First-principles data

| formula | space group | system | theory | remark | result |
|---|---|---|---|---|---|
| alpha-CO | - | pressure: 1.5 GPa | DFT-LDA | - | calculated E_g 4.9 eV |
| cubic perovskite BaMoO3 | Pm-3m | +2.4% biaxial strain in the (001) plane | r2SCAN meta-GGA | without LO-TO splitting | highest phonon wavenumber at q = 0 (without LO–TO splitting) 565 cm-1 |
| orthorhombic TiCuB | No. 63 | - | r2SCAN meta-GGA | without LO-TO splitting | highest phonon wavenumber at q = 0 (without LO–TO splitting) 871 cm-1 |
| tetragonal CaNiAgSi2 | No. 119 | - | HSE12s | - | atomic volume 17 Å³ per atom |
| orthorhombic ordered AlP0.75Sb0.25 | No. 38 | - | HSE06 hybrid DFT | - | calculated E_g 1.0 eV |
| cubic Ba2RhTaO6 | No. 225 | - | DFT (PBEsol) | - | atomic volume 13 Å³ per atom |
| tetragonal KLiZnTe2 | No. 119 | - | r2SCAN meta-GGA | - | static dielectric constant κ 12 |
| LiLuPtSn | F-43m | - | r2SCAN meta-GGA | - | calculated minimum vertical band gap 1.460 eV |